Formula  System  Functional  Remark  Ga 1s binding energy shift in the initial-state approximation, relative to the Ga mean in the pristine film [eV]  Initial-state Ga 1s core-level binding energy shift relative to the same atom in the defect-free structure [eV]
amorphous InGaZnO4 of low density (5.53 g/cm³)  Ga atom (bonded to 4 O; 3.35 Å from the defect) at two interstitial H from a split H2 (charge 0; as one H on metal and a hydroxyl; the metals nearest to either H are Zn at 1.6 Å, Ga at 2.4 Å, Zn at 2.5 Å, Ga at 2.6 Å and Zn at 2.7 Å)  DFT (r2SCAN)  not checked against measurements; a learned potential made the glass; with the core hole its sign may differ  0.05  0.08